First-principles data

compound & symmetry & method & result \\
\hline
Mg2RhB6 & Pbam & r²SCAN & states at the Fermi level per eV per atom of its element (Rh 4d) 0.15; states at the Fermi level per eV per atom of its element (B 2p) 0.069 \\
BiTiSbO$_6$ & P312 & r²SCAN & hole mass (in the ab plane) 0.79 m_e; hole mass (along c) 0.53 m_e \\